Crystal  System  Theory  Remark  Result
C-type Y2O3  Vac_O-Vac_Y pair, net charge -3, on the yttrium lattice site with 6 Y–O bonds of 2.28 Å  r2SCAN  such values missed their lab check  initial-state O 1s core-level binding energy shift relative to the pristine crystal for an atom 3.8 Å from the defect center (higher value of 2 inequivalent site types at that distance) -0.63 eV
corundum (Al2O3)  N_O-Y_Al pair, charge state +1  r2SCAN  such values missed their lab check  initial-state chemical shift of the oxygen 1s binding energy for one atom 2.4 Å from the centre of the defect, referenced to the perfect lattice 0.31 eV; initial-state chemical shift of the oxygen 1s binding energy for one atom 2.5 Å from the centre of the defect, referenced to the perfect lattice 0.10 eV; initial-state ΔEB(O 1s), defective minus perfect crystal, for a single atom 2.6 Å from the defect centre (lower signed value of 2 site types there) 0.19 eV; initial-state O 1s core-level binding energy shift relative to the pristine crystal for an atom 2.6 Å from the defect center (higher value of 2 inequivalent site types at that distance) 2.96 eV; initial-state ΔEB(O 1s), defective minus perfect crystal, for a single atom 2.7 Å from the defect centre (lower signed value of 2 site types there) 0.10 eV; initial-state O 1s core-level binding energy shift relative to the pristine crystal for an atom 2.7 Å from the defect center (higher value of 2 inequivalent site types at that distance) 0.69 eV
zircon-type HfSiO4  N_O-P_Si pair, charge state 0  r2SCAN  such values missed their lab check  initial-state contribution to the O 1s XPS binding-energy shift from the pristine crystal, averaged over 2 atoms 3.7 Å from the defect centre -0.07 eV; initial-state chemical shift of the oxygen 1s binding energy for one atom 4.8 Å from the centre of the defect, referenced to the perfect lattice -0.17 eV
baddeleyite-type HfO2  Si_Hf-Li_i pair, charge state +1  r2SCAN  such values missed their lab check  initial-state ΔEB(O 1s), defective minus perfect crystal, for a single atom 2.7 Å from the defect centre (highest signed value of 3 site types there) 0.71 eV; initial-state chemical shift of the oxygen 1s binding energy for one atom 2.9 Å from the centre of the defect, referenced to the perfect lattice 0.37 eV; initial-state chemical shift of the oxygen 1s binding energy for one atom 3.0 Å from the centre of the defect, referenced to the perfect lattice 0.28 eV; initial-state chemical shift of the oxygen 1s binding energy for one atom 3.9 Å from the centre of the defect, referenced to the perfect lattice 0.07 eV